First-principles data

Within rev-vdW-DF2, TaWMoP₃ (#187) is found to have a N(E) within ~0.4 eV of E_F of 0.431 states/eV per atom.

Within PBEsol, Zn substituting for Ga in Cu2Ga2SeTe3 (C2) (1 in 8) is found to have a substitution energy of 0.05 eV.

Ni incorporated on the Au sublattice (Ni_Au) in CaAu₂Al (#194) (25% Ni) was studied in HSE06, where its N(E) within ~0.4 eV of E_F equals 0.386 states/eV per atom.

Within HSE12s, a film with its surfaces parallel to the (100) planes of Hf₄Se (about 8 Å thick) (remark: doubtful: this k-mesh is coarse for a metal) is found to have a work function Φ of 3.27 eV.

The (100) surface of In2Al3Sb5 (I-4m2) (6.7 Å film) was studied in AM05 (remark: doubtful: the gap is so narrow that the bands may be crossed or inverted), where its calculated band gap E_g equals 0.04 eV.

A (001)-oriented surface of ScGe (#141) (10.0 Å film) was studied in r²SCAN+SOC, where its N(E) within ~0.2 eV of E_F equals 0.734 states/eV per atom.

Within LDA, Nb₂MoVS₈ (#44) is found to have a N(E) within ~0.4 eV of E_F of 0.626 states/eV per atom.

Within PBEsol, Ti₅B₂Se (#140) is found to have a N(E) within ~0.4 eV of E_F of 1.028 states/eV per atom.

Ti₃NbIr₄Co₄ (#44) was studied in HSE06, where its calculated band gap E_g equals 0.00 eV.

A neutral N interstitial defect (Nᵢ) in CaMg₄Ag₂ (#136) (28-atom cell, from the pure elements) was studied in PBEsol, where its defect formation energy equals -0.48 eV.

Within r2SCAN, PtPd5 (P-6m2) is found to have a N(E) within ~0.2 eV of E_F of 2.114 states/eV per atom.

A (11-20)-oriented surface of AuSn₂Bi (#160) (8.5 Å film) was studied in MACE-MPA-0 (machine-learned potential), where its surface energy σ equals 0.28 J m-2.